Simulation summary

formula, space group, system, method, remark, result
IrSbP (010), P21/c, 6.2 Å thick layer, TPSS, -, electron affinity χ 4.45 eV
stannite copper cadmium tin sulfide, I-42m, "I(S) center, on 1 of 16 sublattice sites", DFT-HSE06, -, substitutional energy 1.56 eV
Co2GaGe2 (0001), P-3m1, 18.9 Å thick layer, WC, -, WF 4.72 eV
In2S (indium(I) sulfide), R-3m, "V(S)^× center, supercell of 24 atoms", HSE12s, -, density of states N(E) averaged over approximately EF ± 0.4 eV 0.326 states/eV per atom
Ti4AuZnC2, P-6m2, -, PET-OMAD-S (machine-learned potential), -, lowest Γ-point phonon frequency excluding acoustic modes (imaginary reported as negative) 61.54 cm-1
Co3Ag2, P3m1, -, DFT-r2SCAN, -, enthalpy of formation 0.26 eV/atom
La2Sb, P4/nmm, "(101) surface, 12.3 Å film", MACE-MPA-0 (machine-learned potential), -, specific surface energy 0.78 J m⁻²
Fe2Zr3Si4, C2/m, "Ti(Zr) center (13-fold site), on 1 of 9 sublattice sites", SOGGA, -, density of states N(E) averaged over approximately EF ± 0.4 eV 0.580 states/eV per atom
Mo2CrWMn2Al2, P-4m2, -, DFT-PBEsol, -, net magnetic moment μ 0.46 μB per atom
Cs2Ga2As2O, C2/m, "(110) surface, 3.8 Å film", DFT-HSE06, -, electron affinity χ 1.48 eV
NaMg2AlSe4, I-42m, -, vdW-DF2, -, C44 23.47 GPa; maximum zone-centre phonon frequency ω_max of the modelled cell 323.3 cm-1; Hill-averaged Poisson ratio 0.328; longitudinal sound speed in the polycrystalline material 4.358 km s⁻¹; polycrystalline shear wave velocity 2.203 km s⁻¹; ΘD (elastic) 242.3 K
HfMnAu4, P4/mmm, "Sc(Hf) center, on 1 of 4 sublattice sites", BEEF-vdW, doubtful: it includes the strain energy of another functional's geometry, substitutional energy -0.86 eV
RbGeSbBr6, P312, "neutral Li interstitial, 27-atom cell", WC, -, total magnetic moment per cell 1 Bohr magnetons
Au3SnBi3 (0001), R-3, 11.3 Å thick layer, DFT-r2SCAN, -, specific surface energy 0.36 J m⁻²
Nb2Mo2CN3 (110), P2/m, 7.6 Å thick layer, HSEsol, -, calculated bandgap 0.00 eV
Rb4Au2O (010), C2/m, 10.8 Å thick layer, DFT-PBEsol, -, E_vac − E_VBM 2.78 eV
La3AgSnS7, P63, "P substituting for S (site 2 of 3), 1 in 14", Hartree-Fock, -, total magnetic moment per cell 1 Bohr magnetons; maximum spin magnetic moment on a single atom 0.381 Bohr magnetons
RhCoNi4Al6, Pmm2, "Co(Al)^× center (next to 6 Al, 2 Co, 4 Ni and 2 Rh), 24 atoms per supercell, pure elements as reference", DFT-PBEsol, -, formation energy 1.80 eV
imiterite (Ag2HgS2), P21/c, "(010) slab, 11.8 Å thick layer", DFT-PBEsol, -, E_vac − E_VBM 5.31 eV
RuAgO4, C2/c, "Mn(Ru) center, on 1 of 4 sublattice sites", DFT-HSE06, -, substitutional energy -0.40 eV
TaVCrC2, R3m, -, DFT-r2SCAN, -, density of states N(E) averaged over approximately EF ± 0.2 eV 0.692 states/eV per atom; Hill-averaged shear modulus GH 131.9 GPa; Hill Young's modulus EH 340.3 GPa; C11 478.3 GPa; C12 132.7 GPa; C13 190.3 GPa
Ca2Rh4Sn3Sb, C222, "Bi(Sn) center (4-fold site), on 1 of 9 sublattice sites", DFT-r2SCAN, -, lattice parameter a 6.379 Å; lattice constant b 6.388 Å; c lattice constant 10.58 Å; average bond length at the dopant site (4 nearest neighbors) 2.685 Å; relative change in volume per atom 0.943 %
Zr8N2O3, C2/m, -, DFT-PBEsol, -, enthalpy of formation -1.89 eV/atom
Sc5Sb4Bi, Immm, "V(Sc)^× center (site 1 of 3), 30 atoms per supercell, pure elements as reference", DFT-PBEsol, -, formation energy 3.55 eV
NiAuSn8Sb10, Cmmm, -, PET-OMat-S (machine-learned potential), -, Hill-averaged shear modulus GH 15.49 GPa; Hill Young's modulus EH 42.22 GPa; maximum zone-centre phonon frequency ω_max of the modelled cell 233.7 cm-1; Hill-averaged Poisson ratio 0.363; longitudinal sound speed in the polycrystalline material 3.162 km s⁻¹; polycrystalline shear wave velocity 1.466 km s⁻¹
RhAl3 (0001), P63/mmc, 11.6 Å thick layer, rev-vdW-DF2, doubtful: it includes the strain energy of another functional's geometry, specific surface energy 1.53 J m⁻²
CuMgP2O7, C2/c, -, MACE-MPA-0 (machine-learned potential), -, volume 11.2 Å³/atom
Ba2AgCuO4, P4/mmm, -, DFT (LDA), -, volume 15.1 Å³/atom
Pt2Si (diplatinum silicide), P31m, "Al(Pt) center (11-fold site), on 1 of 18 sublattice sites", DFT-PBEsol, -, lattice parameter a 6.565 Å; c lattice constant 3.484 Å; relative change in volume per atom 0.384 %
Ru2NiCu (110), P4/mmm, 7.2 Å thick layer, DFT-HSE06, -, density of states N(E) averaged over approximately EF ± 0.2 eV 1.073 states/eV per atom
MgY2Se3, -, "(001) slab, ~9 Å thick, indexed on the ordered crystal's axes, outermost Y replaced by Sc", DFT-PBEsol, -, density of states N(E) averaged over approximately EF ± 0.2 eV 0.631 states/eV per atom
La2Ni3MnGe4, P-4m2, "As(Ge) center (site 1 of 3), on 1 of 16 sublattice sites", PET-OMat-S (machine-learned potential), -, substitutional energy -0.28 eV